First-principles data

compound, case, functional, remark, "reactive chemisorption energy, gas-phase reference (negative = exothermic) [eV]"
MoF6 on pristine rutile-type TiO2(110), "coverage 0.87 per nm², reacted: split into MoOF4 (with O from the surface, on O and Ti) and 2 × F (on Ti), 2 Mo-F bonds opened", r²SCAN+rVV10, not checked against measurements; depends on the slab's thickness; other products may be lower, -2.45
adsorbed SnCl4 on bare W(110), "coverage 0.88 per nm², reacted: split into Sn (on W) and 4 × Cl (on W), 4 Sn-Cl bonds opened", vdW-DF2, the same calculation in r2SCAN+rVV10 missed its lab check, -6.03